Crystal; Symmetry; Theory; Result
TaMn2Ga5; #139; r2SCAN; "ε_2^inter(3 eV) 18; ε_2^inter(5 eV) 15"
La5YAu6; #71; r2SCAN; "free-carrier plasma energy without interband screening 4.26 eV; minimum principal-axis bare plasma energy ħω_p,min 4.10 eV; lowest volume plasmon energy E_p 11.82 eV; plasmonic figure of merit −ε′/ε″ at 633 nm 0.30; absorptance averaged over the solar spectrum in the opaque limit 37 %; daylight transmission at 10 nm thickness 34 %"